Crystal, Symmetry, System, Method, Average volume per atom [Å³ per atom]
ScGaO3, P63/mmc, -, MACE-MPA-0 (machine-learned potential), 11.4
lanthanum scandium lutetium oxide (LaScLu2O6), #156, 2 + 2 superlattice, DFT (PBE), 13.3
platinum palladium germanide (PtPdGe2), #31, -, DFT (PBE), 16.7
copper nickel germanide (CuNi2Ge2), #51, -, SevenNet-l3i5 (machine-learned potential), 13.2
AlGaPAs, P-4m2, 4 + 4 superlattice, GFN1-xTB (tight binding), 22.2
IrPt intermetallic, #187, 1 + 1 superlattice, DFT (PBEsol), 14.6
HfTiO4, I-4m2, 1 + 1 superlattice, DFT (PBE), 12.9
SnGeS2Se2, P3m1, 2 + 2 superlattice, PET-MAD-S 1.6+D3(BJ) (machine-learned potential), 22.8